When trigonal Al4Cr2O9 (space group #165) (temp. 300 K) is calculated with r2SCAN+U, the lattice thermal conductivity within one 100 nm grain (a) is 15 W/(m K), the lattice thermal conductivity within one 100 nm grain (b) is 15 W/(m K) and the lattice thermal conductivity within one 100 nm grain (c) is 13 W/(m K).

When orthorhombic CsCeCuS3 (space group #63) (temp. 300 K) is calculated with r2SCAN+rVV10, the lattice thermal conductivity within one 100 nm grain (a) is 2.5 W/(m K), the lattice thermal conductivity within one 100 nm grain (b) is 0.77 W/(m K) and the lattice thermal conductivity within one 100 nm grain (c) is 2.1 W/(m K).

We ran r2SCAN on triclinic Er2Cu(SO4)2(TeO3)2 (space group #2) (temp. 300 K) and found that its lattice thermal conductivity within one 100 nm grain (a) is 2.2 W/(m K), its lattice thermal conductivity within one 100 nm grain (b) is 1.5 W/(m K) and its lattice thermal conductivity within one 100 nm grain (c) is 1.5 W/(m K).

We ran r2SCAN+U on hexagonal YVO3 (space group #185) (temp. 600 K) and found that its lattice thermal conductivity within one 100 nm grain (a) is 3.8 W/(m K), its lattice thermal conductivity within one 100 nm grain (b) is 3.8 W/(m K) and its lattice thermal conductivity within one 100 nm grain (c) is 4.5 W/(m K).

When trigonal Ca9Sn3N2 (space group #164) (temp. 300 K) is calculated with r2SCAN (remark: metallic, and in good metals electrons carry most of the heat; the lattice part leaves out scattering by electrons, so may be too high), the lattice thermal conductivity within one 100 nm grain (a) is 2.4 W/(m K), the lattice thermal conductivity within one 100 nm grain (b) is 2.4 W/(m K) and the lattice thermal conductivity within one 100 nm grain (c) is 2.1 W/(m K).

When zircon dysprosium vanadate (temp. 300 K) is calculated with r2SCAN, the lattice thermal conductivity within one 100 nm grain (a) is 5.1 W/(m K), the lattice thermal conductivity within one 100 nm grain (b) is 5.1 W/(m K) and the lattice thermal conductivity within one 100 nm grain (c) is 6.7 W/(m K).

We ran r2SCAN on KYbS2 (space group R-3m) (at 300 K) and found that its lattice thermal conductivity within one 100 nm grain (a) is 5.9 W/(m K), its lattice thermal conductivity within one 100 nm grain (b) is 5.9 W/(m K) and its lattice thermal conductivity within one 100 nm grain (c) is 1.5 W/(m K).

We ran r2SCAN on trigonal CaTaSbO6 (space group #163) (temp. 600 K) and found that its lattice thermal conductivity within one 100 nm grain (a) is 3.1 W/(m K), its lattice thermal conductivity within one 100 nm grain (b) is 3.1 W/(m K) and its lattice thermal conductivity within one 100 nm grain (c) is 1.4 W/(m K).

When tetragonal RaFe2Se4 (space group #87) (temp. 300 K) is calculated with r2SCAN+rVV10, the lattice thermal conductivity within one 100 nm grain (a) is 0.58 W/(m K), the lattice thermal conductivity within one 100 nm grain (b) is 0.58 W/(m K) and the lattice thermal conductivity within one 100 nm grain (c) is 2.3 W/(m K).

When stannite-type Cu2CoSiS4 (temp. 300 K) is calculated with r2SCAN, the lattice thermal conductivity within one 100 nm grain (a) is 4.3 W/(m K), the lattice thermal conductivity within one 100 nm grain (b) is 4.3 W/(m K) and the lattice thermal conductivity within one 100 nm grain (c) is 3.1 W/(m K).

We ran r2SCAN on tetragonal Al2CS (space group #122) (temp. 300 K) and found that its lattice thermal conductivity within one 100 nm grain (a) is 29 W/(m K), its lattice thermal conductivity within one 100 nm grain (b) is 29 W/(m K) and its lattice thermal conductivity within one 100 nm grain (c) is 27 W/(m K).

We ran r2SCAN+rVV10 on rhombohedral Ca6P3N (space group #148) (temp. 600 K) and found that its lattice thermal conductivity within one 100 nm grain (a) is 1.7 W/(m K), its lattice thermal conductivity within one 100 nm grain (b) is 1.7 W/(m K) and its lattice thermal conductivity within one 100 nm grain (c) is 1.6 W/(m K).